Simulation summary

DFT-PBEsol run on Al1 Co1 Ir1 Ta1 (R3m), (110) plane strained biaxially by -3%, remaining dimensions unchanged finished: highest phonon frequency at q = 0 for the cell used in the calculation = 352.2 cm-1, largest local magnetic moment (spin contribution) = 1.190 Bohr magnetons, strain-induced change in total energy = 46.68 meV per atom, average in-plane normal stress (+ tensile, − compressive) = -19.10 GPa
DFT-r2SCAN run on zinc-blende strontium oxide finished: highest phonon frequency at q = 0 for the cell used in the calculation = 423.1 cm-1
rVV10 run on Nb1 S5 V1 (P21/m) finished: highest phonon frequency at q = 0 for the cell used in the calculation = 505.9 cm-1, mixing energy relative to V2S5 and Nb2S5 in the P21/m structure = 15.03 meV per atom
DFT-r2SCAN run on lutetium oxyfluoride (R-3m) finished: highest phonon frequency at q = 0 for the cell used in the calculation = 585.9 cm-1
EAM (force field) run on Fe3Ni2 (I4/mmm) finished: highest phonon frequency at q = 0 for the cell used in the calculation = 295.7 cm-1
DFT-PBEsol run on PbSe (F-43m) finished: highest phonon frequency at q = 0 for the cell used in the calculation = 135.6 cm-1
SevenNet-l3i5 (machine-learned potential) run on Ba1 Ge1 Zn1 (P4/nmm) finished: highest phonon frequency at q = 0 for the cell used in the calculation = 130.3 cm-1
PET-OMat-S (machine-learned potential) run on W3Mo (R-3m) finished: highest phonon frequency at q = 0 for the cell used in the calculation = 222.9 cm-1
PET-OMAD-S (machine-learned potential) run on Ag5 In1 (P2/m) finished: highest phonon frequency at q = 0 for the cell used in the calculation = 171.4 cm-1
PET-MAD-S 1.6 (machine-learned potential) run on WSi (Amm2) finished: highest phonon frequency at q = 0 for the cell used in the calculation = 423.3 cm-1
PET-OMat-S (machine-learned potential) run on L12 CrPd3 (Pm-3m), -1% uniaxial deformation along [001] finished: highest phonon frequency at q = 0 for the cell used in the calculation = 246.7 cm-1, strain-induced change in total energy = 0.568 meV per atom, uniaxial stress (tension positive) = -1.190 GPa
DFT-r2SCAN run on Ca5 Ge2 Mg1 O2 (Imm2) finished: highest phonon frequency at q = 0 for the cell used in the calculation = 399.1 cm-1
DFT-HSE06 run on Lu2 O4 Pb1 (Cmcm) finished: highest phonon frequency at q = 0 for the cell used in the calculation = 551.1 cm-1
MACE-MPA-0 (machine-learned potential) run on Cu1 O3 Ta1 (C2/m) finished: highest phonon frequency at q = 0 for the cell used in the calculation = 885.1 cm-1
DFT-PBEsol run on Li2 Mn1 Se4 Sn1 (I-4), under biaxial strain of -1.5% in the (001) plane finished: highest phonon frequency at q = 0 for the cell used in the calculation = 357.4 cm-1, largest local magnetic moment (spin contribution) = 4.126 Bohr magnetons, strain-induced change in total energy = 1.006 meV per atom, average in-plane normal stress (+ tensile, − compressive) = -0.444 GPa
DFT-PBEsol run on ordered BaTe0.5S0.5 (P4/mmm) finished: highest phonon frequency at q = 0 for the cell used in the calculation = 135.1 cm-1, mixing energy relative to BaTe and BaS in the Fm-3m structure = 89.55 meV per atom
DFT-r2SCAN run on Rb2K3AgO2Te (Pmm2) finished: highest phonon frequency at q = 0 for the cell used in the calculation = 535.1 cm-1, mixing energy relative to Rb5AgO2Te and K5AgO2Te in the P4/mmm structure = 4.048 meV per atom
DFT-r2SCAN run on Cd1 Mg5 S6 (Cm) finished: highest phonon frequency at q = 0 for the cell used in the calculation = 349.0 cm-1, mixing energy relative to CdS and MgS in the F-43m structure = -0.285 meV per atom
DFT-PBEsol run on Cu1 In2 Li1 Se3 Te1 (Cm) finished: highest phonon frequency at q = 0 for the cell used in the calculation = 358.7 cm-1, mixing energy relative to LiCuIn2Te4 and LiCuIn2Se4 in the I-42m structure = 6.417 meV per atom
DFT-PBEsol run on WO3 (P4/nmm), -2.4% biaxial strain in the (100) plane finished: highest phonon frequency at q = 0 for the cell used in the calculation = 1052 cm-1, strain-induced change in total energy = 13.49 meV per atom, average in-plane normal stress (+ tensile, − compressive) = -6.801 GPa
DFT-PBEsol run on nickel oxide (R-3m), -2.25% uniaxial deformation along [11-20] finished: highest phonon frequency at q = 0 for the cell used in the calculation = 430.9 cm-1, largest local magnetic moment (spin contribution) = 1.300 Bohr magnetons, strain-induced change in total energy = 2.443 meV per atom, uniaxial stress (tension positive) = -3.966 GPa; vs experiment: unstrained NiO (NaCl type, rhombohedrally distorted, R-3m): ordered moment 1.8 μB (for Ni)
DFT-HSE06 run on Ba1 Br6 Cs1 K1 Mn1 (P3m1) finished: highest phonon frequency at q = 0 for the cell used in the calculation = 180.8 cm-1, largest local magnetic moment (spin contribution) = 4.671 Bohr magnetons
DFT-r2SCAN run on MgBe3Te4 (P-43m) finished: highest phonon frequency at q = 0 for the cell used in the calculation = 477.5 cm-1, mixing energy relative to BeTe and MgTe in the F-43m structure = 68.91 meV per atom
DFT-PBEsol run on Na1 O3 Zr1 (C2/m) finished: highest phonon frequency at q = 0 for the cell used in the calculation = 955.6 cm-1